First-principles data

CuPd (space group R-3m) | WC (remark: doubtful: it includes the strain energy of another functional's geometry) | E − E(CsCl-type) 33.22 meV/atom
AgSn (space group P4mm) | PBEsol+D3(BJ) (remark: doubtful: it includes the strain energy of another functional's geometry) | E − E(CsCl-type) -55.32 meV/atom
VNi (space group I41/amd) | MS-B86bl (remark: doubtful: it includes the strain energy of another functional's geometry) | E − E(CsCl-type) -59.41 meV/atom